Simulation summary

[RPBE] Sn at the Σ13 (510)[001] symmetric tilt grain boundary in bcc Mo, one solute atom per 0.76 nm² (remark: the same calculation in r2SCAN missed its lab check): segregation energy from a substitutional site in bulk Mo (negative if bound) (most stable site) = -1.18 eV
[DFT (PBEsol)] Si at the Mo(110)/TiN(001) coincidence interface, 1 solute per 0.84 nm², 12:10 surface unit cell match, twist angle 26.2°, TiN strain -1.9% and -4.1% (remark: not checked against measurements; an idealized interface, with no sites tried inside the TiN): segregation energy from a substitutional site in bulk Mo (negative if bound) (most stable site) = -1.48 eV